Computed values

Ga3AlAs2Sb2 in Pmm2, orthorhombic, ε_biax = -0.8% in the (100) plane by DFT-LDA → atomic volume 24.7 Å3/atom